Calculated properties

Crystal  System  Theory  Remark  Result
wurtzite GaN  hafnium replacing gallium, charge +1, no free-carrier scattering, 1e20 defects/cm³, averaged over directions  r2SCAN + T-matrix and Boltzmann transport  this method missed its lab check on dopants that give free carriers  κ_lat at 300 K with the defects modeled as pure mass disorder 117 W m⁻¹ K⁻¹
hydroxylated monoclinic HfO2(-111), with 2.3 terminal OH and 2.3 bridging OH per nm²  O atom (bonded to C and Si, and to Hf of the surface; one of 2 alike) of intact adsorbed Si(OEt)4, coverage 0.76 per nm²  HSE06 ΔSCF on r2SCAN+rVV10 geometries  its lab check passed, but had no case like this  binding energy Eb of the oxygen 1s level with respect to the vacuum level of the surface without adsorbates (calibrated to one measured line) 536.73 eV; O 1s core-level shift with respect to the substrate line 1.54 eV
O2 molecule at an interstitial site in amorphous InGaZnO with an In:Ga:Zn ratio of 3:2:1  mean over sites beside voids  HSE06  a learned potential made the glass; not checked against measurements, and a related check on crystals missed  Ec − ε(0/2−) 0.45 eV; Ec − ε(0/−) 0.59 eV; Ec − ε(−/2−) 0.34 eV
gaseous CH3CO  name: acetyl radical  ωB97X-D3(BJ)  -  Hirshfeld partial charge on the CH3 unit 0.10 e; Hirshfeld atomic charge of the C with no bonds to H 0.08 e; Hirshfeld charge on O -0.18 e; Hirshfeld spin population on the CH3 group 0.17; Hirshfeld Nα − Nβ for the C atom bearing no H 0.56; net Hirshfeld spin population at the O site 0.27